Computed values

Task: estimate the r2SCAN+rVV10 result for Rb2EuMgSb2 [P-4m2].
Answer: Eu spin moment magnitude (with SOC) 6.83 μ_B

Task: estimate the DFT (r2SCAN) result for Ta5Co4P4 [I4/m].
Answer: Co spin moment magnitude (with SOC) 0.86 μ_B

Task: estimate the DFT (r2SCAN) result for PtFe2W [I-4m2].
Answer: W spin moment magnitude (with SOC) 0.60 μ_B and net spin moment with SOC 3.88 μB per formula unit

Q: What does DFT (r2SCAN) give for AuNi4Lu [F-43m]?
A: The Ni spin moment magnitude (with SOC) is 0.30 μ_B and the net spin moment with SOC is 0.98 μB per formula unit.

Q: What does DFT (r2SCAN) give for NpSc2BiO8 [Cmmm]?
A: The Np spin moment magnitude (with SOC) is 0.99 μ_B.

Q: What does r2SCAN+rVV10 give for C10H40Mn2N10S6Sn2 [P-1]?
A: The Mn spin moment magnitude (with SOC) is 4.24 μ_B.

Task: estimate the DFT (r2SCAN) result for CrNi15Sb4 [P4/mmm].
Answer: Cr spin moment magnitude (with SOC) 2.66 μ_B and net spin moment with SOC 4.16 μB per formula unit

Task: estimate the r2SCAN+rVV10 result for U2LiK3Se6 [C2/m].
Answer: U spin moment magnitude (with SOC) 1.89 μ_B and net spin moment with SOC 3.77 μB per formula unit

Q: What does DFT (r2SCAN) give for Co3Ni2Pt4 [C2/m]?
A: The Co spin moment magnitude (with SOC) is 2.15 μ_B, the Ni spin moment magnitude (with SOC) is 0.89 μ_B, the Pt spin moment magnitude (with SOC) is 0.38 μ_B and the net spin moment with SOC is 9.17 μB per formula unit.

Q: What does r2SCAN+U give for FrVS2O8 [P-3]?
A: The V spin moment magnitude (with SOC) is 1.58 μ_B and the net spin moment with SOC is 2.00 μB per formula unit.

Task: estimate the DFT (r2SCAN) result for B2 IrY [Pm-3m].
Answer: Ir spin moment magnitude (with SOC) 0.18 μ_B

Task: estimate the r2SCAN+U result for NpInCaCl6 [P-31c].
Answer: Np spin moment magnitude (with SOC) 3.57 μ_B and net spin moment with SOC 3.88 μB per formula unit

Task: estimate the r2SCAN+U result for Pu2NaF7 [R-3m].
Answer: Pu spin moment magnitude (with SOC) 4.16 μ_B

Task: estimate the r2SCAN+rVV10 result for GdHICl [P6_3mc].
Answer: Gd spin moment magnitude (with SOC) 6.84 μ_B

Task: estimate the DFT (r2SCAN) result for Ba2CuOsO6 [I4/mmm].
Answer: Cu spin moment magnitude (with SOC) 0.60 μ_B, Os spin moment magnitude (with SOC) 0.73 μ_B and net spin moment with SOC 2.49 μB per formula unit

Q: What does r2SCAN+rVV10 give for SnMnBa2Te5 [Cmc2_1]?
A: The Mn spin moment magnitude (with SOC) is 4.40 μ_B.

Task: estimate the r2SCAN+rVV10 result for RuPbTlCl6 [P-31c].
Answer: Ru spin moment magnitude (with SOC) 0.63 μ_B and net spin moment with SOC 0.99 μB per formula unit

Q: What does DFT (r2SCAN) give for Pb3Yb5 [P6_3/mcm]?
A: The Yb spin moment magnitude (with SOC) is 0.15 μ_B and the net spin moment with SOC is 0.83 μB per formula unit.

Q: What does r2SCAN+rVV10 give for PaOI [C2/m]?
A: The Pa spin moment magnitude (with SOC) is 0.62 μ_B and the net spin moment with SOC is 0.94 μB per formula unit.

Task: estimate the DFT (r2SCAN) result for LiBa3RuIrO9 [P63mc].
Answer: Ru spin moment magnitude (with SOC) 1.29 μ_B, Ir spin moment magnitude (with SOC) 0.93 μ_B and net spin moment with SOC 0.12 μB per formula unit

Task: estimate the DFT (r2SCAN) result for AlMnOs2 [Fm-3m].
Answer: Mn spin moment magnitude (with SOC) 2.75 μ_B

Q: What does DFT (r2SCAN) give for ZnPtNi2 [P4/mmm]?
A: The Ni spin moment magnitude (with SOC) is 0.67 μ_B, the Pt spin moment magnitude (with SOC) is 0.16 μ_B and the net spin moment with SOC is 1.37 μB per formula unit.

Task: estimate the DFT (r2SCAN) result for Pt2Ru2Ni [I4/mmm].
Answer: Ni spin moment magnitude (with SOC) 0.88 μ_B, Pt spin moment magnitude (with SOC) 0.15 μ_B and net spin moment with SOC 1.09 μB per formula unit

Q: What does r2SCAN+rVV10 give for PaLa3Na3S8 [R-3m]?
A: The Pa spin moment magnitude (with SOC) is 0.80 μ_B and the net spin moment with SOC is 0.93 μB per formula unit.

Task: estimate the r2SCAN+rVV10 result for VRaSeS2 [Amm2].
Answer: V spin moment magnitude (with SOC) 1.23 μ_B and net spin moment with SOC 1.02 μB per formula unit

Q: What does r2SCAN+rVV10 give for Bi2CeLi2Na [P-3m1]?
A: The Ce spin moment magnitude (with SOC) is 1.08 μ_B.

Task: estimate the r2SCAN+rVV10 result for Np2KCl8 [P-1].
Answer: Np spin moment magnitude (with SOC) 3.16 μ_B and net spin moment with SOC 6.74 μB per formula unit

Task: estimate the r2SCAN+U result for SnWF5 [C2/c].
Answer: W spin moment magnitude (with SOC) 1.49 μ_B

Q: What does DFT (r2SCAN) give for TiUNaS4 [Imma]?
A: The U spin moment magnitude (with SOC) is 1.90 μ_B, the Ti spin moment magnitude (with SOC) is 0.71 μ_B and the net spin moment with SOC is 2.90 μB per formula unit.

Q: What does r2SCAN+rVV10 give for UCdCsTe3 [Cmcm]?
A: The U spin moment magnitude (with SOC) is 2.72 μ_B and the net spin moment with SOC is 2.89 μB per formula unit.

Q: What does DFT (r2SCAN) give for Ir12Ru3Co [P4/mmm]?
A: The Co spin moment magnitude (with SOC) is 2.02 μ_B.

Q: What does DFT (r2SCAN) give for Yb5O10Se2Cl3 [C2/m]?
A: The Yb spin moment magnitude (with SOC) is 0.84 μ_B.